## wurtzite GaN [P63mc], scandium substituting for gallium next to scandium substituting for gallium (Sc_Ga–Sc_Ga), charge 0
r²SCAN results
atoms-in-molecules (AIM) charge of one nitrogen atom 1.2 Å from the defect's center: -1.71 e
atoms-in-molecules (AIM) charge of one nitrogen atom 2.2 Å from the defect's center: -1.68 e
mean Bader charge on 2 N atoms at 2.6 Å from the defect centre: -1.67 e
atoms-in-molecules (AIM) charge of one gallium atom 2.8 Å from the defect's center: 1.61 e
mean Bader charge on 2 N atoms at 3.2 Å from the defect centre: -1.67 e
atoms-in-molecules (AIM) charge of one nitrogen atom 3.5 Å from the defect's center: -1.67 e

## CpHf(NMe2)3 adsorbed on clean Cu(100), coverage 0.99 per nm², intact
r2SCAN+rVV10 results
net charge of the adsorbed species by Bader partitioning: -0.06 e
Δφ upon adsorption: -1.72 eV

## H-terminated Si(110) (one H per surface Si atom), etch step (*Si)(*SiH)2Si• + CH2F2(g) → (*Si)(*SiH)2SiF + CH2F(g) (the dangling bond taking F from CH2F2), 1.25 nm² cell
transition-state theory on HSE06-D3(BJ)//r2SCAN+rVV10 results
remark: this method missed its lab check on barriers; semilocal DFT tends to lower or remove radicals' barriers
log10 of the reaction rate per free site in s⁻¹ from the gas phase at 1 Torr and 25 °C: -14.9
log10 of the reaction rate per free site in s⁻¹ from the gas phase at 1 Torr and 250 °C: -7.2
log10 of the reaction rate per free site in s⁻¹ from the gas phase at 1 Torr and 600 °C: -2.9
log10 of the rate constant in s⁻¹ for reaction from the adsorbed state at 25 °C: -6.6

## Rh(100) with adsorbed Rh(CH3)(PF3)2
rev-vdW-DF2 results
remark: a bond is so stretched that an adsorbate may be little more than its pieces
shortest bond from adsorbate Rh to surface Rh: 2.54 Å
shortest C-Rh distance (adsorbate C, surface Rh): 2.10 Å
shortest P-Rh distance (adsorbate P, surface Rh): 2.17 Å
Rh–C bond length in the adsorbate: 2.32 Å
Rh–H bond length in the adsorbate: 1.87 Å
C–H bond length in the adsorbate: 1.17 Å

## NiSi [Pnma], Ag randomly substituted for Ni, 3.1 per 100 lattice sites, or 6% of the Ni sites
LDA on PBEsol geometries results
electronic density of states at the Fermi energy, N(E_F): 0.29 states/(eV atom)

## aqueous [Ba(C2H5O7P2)(H2O)6]⁻, tricapped trigonal prismatic, singlet, ligand bound by 3 phosphoryl O, protonated at alcohol O and phosphoryl O; ligand, in any protonation state: 1-hydroxyethane-1,1-diphosphonate
B3LYP-D4/C-PCM with 12 explicit outer waters results
mean barium–phosphoryl oxygen bond length: 2.826 Å
mean Ba–O(water) bond distance: 2.961 Å
n_HB donated to outer-shell waters: 9
number of hydrogen bonds accepted from outer-sphere water molecules: 10

## O vacancy with 2 N in place of 2 O beside it near the interface of Al2O3 on Al0.25Ga0.75N(0001), 0.8 Å into the amorphous Al2O3 from interface 1, the Ga face, (0001), of Al0.25Ga0.75N against Al2O3
HSE06 results
remark: one site in one model
spin-only total magnetic moment of the supercell, charge state +4: 0.00 μ_B

## Ge(100)-(2×1) surface with one OH and one H per dimer (all OH on the same side of the dimer row), etch step (*Ge)2(*GeH)Ge(OH) + H2O(g) + H2O(g) → (*Ge)(*GeH)Ge(OH)2 + *GeH + H2O(g) (H2O breaking the Ge-Ge back bond, with a second H2O as the proton's relay), at the Ge that starts bonded to O at 1.80, Ge at 2.44, Ge at 2.45 and Ge at 2.52 Å, whose 2.45 Å bond breaks, 1.28 nm² cell
r2SCAN+rVV10 results
remark: its k-points omit Γ, so the gap may be too wide
slab LUMO energy vs. vacuum after reaction, with any gas-phase product removed: -3.71 eV

## β-Si3N4(0001) with 6.0 NH2/nm² and 6.0 NH/nm², band of the antisymmetric Si-N stretch of NH bonded to two Si (one mode per cell) at the reacting site after the step N-H* + Si(nPr)(OMe)3 → N-Si(nPr)(OMe)2* + MeOH, 1.5 nm² cell
rev-vdW-DF2 results
remark: the product may have lower forms
average length of the stretching bonds: 1.726 Å

## a Si dangling bond (backed by three C) with P in place of the Si near the interface of Al2O3 on 4H-SiC(0001), 0.9 Å into the 4H-SiC from interface 1, the Si face, (0001), of 4H-SiC against Al2O3
r²SCAN results
remark: one site in one model; the same calculation in HSE06 missed its lab check
(+1/0) charge transition level above the VBM of 4H-SiC: 0.29 eV

## bond scission of adsorbed Ir(CH2CHCHCH2) that gives Ir(CH2CHCHCH)* and H* on iridium (100)
optB88-vdW//rev-vdW-DF2 results
remark: the same calculation in rev-vdW-DF2 missed its lab check
E_a from the adsorbed reactant: 0.54 eV

## zinc-blende CdTe [F-43m], tellurium vacancy defect next to interstitial hydrogen (v_Te–H_i), charge -1
r²SCAN results
remark: the vacancy's electrons may be shared out unevenly
mean Bader charge on 2 Cd atoms at 2.2 Å from the defect centre: 0.65 e
mean Bader charge on 2 Cd atoms at 2.8 Å from the defect centre: 0.37 e
mean Bader charge on 4 Te atoms at 4.2 Å from the defect centre: -0.60 e
mean Bader charge on 3 Te atoms at 4.3 Å from the defect centre: -0.60 e
atoms-in-molecules (AIM) charge of one tellurium atom 4.4 Å from the defect's center: -0.61 e
mean Bader charge on 2 Cd atoms at 4.9 Å from the defect centre: 0.59 e

## Zn-doped GaSb (F-43m, 5.5×10²⁰ cm⁻³, 3.12% of Ga sites substituted), periodic array of neutral dopants, at the undoped r2SCAN+rVV10 lattice, no spin-orbit coupling
LAK on r2SCAN geometries results
remark: the same calculation in HSE06 missed its lab check
calculated bandgap shift upon doping, measured between the host-like band edges: -0.010 eV

## MoO2I2(a) → MoOI2(a) + O(a) on the Mo(321) surface with a preadsorbed hydrogen density of 10.8 atoms/nm², 1.11 nm² cell
RPBE//rev-vdW-DF2 results
remark: the layer rearranges into a higher form than its reference, and a lower one may exist
transition-state level on the energy profile, with the gas-phase reactant as zero: -2.29 eV
TS energy shift, covered minus clean surface, gas-referenced: 2.43 eV

## 4H-SiC, magnesium substituting for silicon next to interstitial fluorine (Mg_Si–F_i), in its lowest form at each charge
r²SCAN results
remark: the spin is unsure; not checked against measurements
(0/+) donor level above the valence band: 0.31 eV
pressure coefficient of the energy separation from the VBM up to the (+1/0) level: 0 meV/GPa
pressure derivative of the (+1/0) level depth below the conduction-band minimum: 2 meV/GPa

## bare Ta(110) slab, Ge atom (in GeH; bonded to H, and to 4 Ta of the surface) of reacted GeH4 (split into GeH (on Ta) and 3 × H (on Ta)), coverage 0.81 per nm²
r2SCAN ΔSCF on r2SCAN+rVV10 geometries results
remark: not checked against measurements; a 3p hole stands in for the 3d one; other products may be lower
E_B(Ge 3d5/2) + Φ(adsorbate-free surface) − E_B(Ge 3d5/2 of Ge bonded to 4 H in gas-phase GeH4): -3.92 eV
Ge 3d5/2 binding-energy shift excluding final-state relaxation, with the pre-adsorption surface work function added (reference: Ge bonded to 4 H in gas-phase GeH4): -0.02 eV
final-state (FS) term of the Ge 3d5/2 CLS (ref. Ge bound to 4 H in GeH4 gas, adsorbate-free surface WF added): -3.90 eV

## ferroelectric LiNbO3, strontium substituting for lithium (Sr_Li)
DD-RSH-CAM results
distance between Sr and its nearest neighbor O in the +1 charge state: 2.29 Å
strontium displacement from the lattice site in the +1 charge state: 0.46 Å
distance between Sr and its nearest neighbor O in the 0 charge state: 2.29 Å
strontium displacement from the lattice site in the 0 charge state: 0.42 Å

## added Ga atom in a-Ta50Si20N30, relaxed from the largest voids, mean over sites
RPBE on r2SCAN geometries results
remark: the same calculation in r2SCAN missed its lab check; a learned potential made the glass; single hops understate the barrier to diffusion
lowest hopping barrier (single jump): 1.21 eV
transition-state solution energy for the easiest hop, relative to bulk gallium: 2.14 eV

## amorphous InGaZnO_x (In/Ga/Zn molar ratio 2/3/1), Ga atom (bonded to 4 O; 3.57 Å from the defect) at an O vacancy holding two H (charge 0; as two H on metals; the missing O was bonded to 1 In, 2 Ga and 1 Zn; nearest metals Ga at 2.0 Å, Ga at 2.2 Å, In at 2.3 Å, Zn at 2.8 Å and Ga at 3.4 Å)
LAK on r2SCAN geometries results
remark: such values missed their lab check; a learned potential made the glass
⁷¹Ga NMR quadrupolar coupling parameter C_Q: -8.6 MHz

## amorphous In-Ga-Zn oxide (In:Ga:Zn = 3:2:1), O atom (neighbours Ga at 1.92 Å (which has 3 O), In at 2.13 Å (6 O), In at 2.16 Å (5 O); 3.0 Å from the defect) at an O vacancy (charge 0; the missing O was bonded to 3 In and 1 Ga; nearest metals Ga at 1.4 Å, In at 1.8 Å, In at 2.3 Å, In at 2.9 Å and Ga at 3.7 Å)
r2SCAN with a full core hole results
remark: such values missed their lab check; a learned potential made the glass; the structure isn't a minimum in HSE06
O K-edge absorption onset shift relative to the same atom without the defect: -0.60 eV
shift of the intensity-weighted mean energy of the O K-edge absorption vs. the same atom with the defect absent: 0.23 eV

## α-Al2O3 [R-3c], tantalum substituting for aluminum (Ta_Al), net spin 3 μB at charge -1 and 2 μB at charge -2
r²SCAN results
remark: from an extrapolated curve; such values missed their lab check
relaxation energy in charge state -2, from the equilibrium geometry of charge state -1: 2.78 eV

## monoclinic HfO2 [P21/c], interstitial W, net spin 0 μB at charge +4 and 1 μB at charge +3
r²SCAN results
remark: the spin is unsure; a lower electronic state was found; the host also self-traps holes; such values missed their lab check
full width at half maximum of the emission band at 0 K for hole capture at charge +3: 0.48 eV

## amorphous InZnO_x (In/Zn = 1/3), Zn atom (neighbours O at 1.95, 1.98, 1.99 and 2.07 Å; nearest metal Zn at 2.81 Å; 2.43 Å from the defect) at interstitial H (charge +1; as a hydroxyl; nearest metals Zn at 2.4 Å, Zn at 2.4 Å, Zn at 2.6 Å, In at 2.6 Å and In at 2.9 Å)
r²SCAN results
remark: not checked against measurements; a learned potential made the glass; without the cell's charged background, about 0.2 eV higher per unit of positive charge; with the core hole its sign may differ
initial-state Zn 1s core-level shift (CLS) from the mean Zn binding energy in the defect-free film: -0.04 eV
defect-induced initial-state shift in the Zn 1s binding energy of the same atom: 0.41 eV

## Nb_i in a-SiCN:H ([H] = 39 at.%), charge 0, mean over cells' lowest sites
HSE06 on r2SCAN geometries results
remark: not checked against measurements; the glass is a bond-switching model
E_sol (ref. free Nb atom): -4.09 eV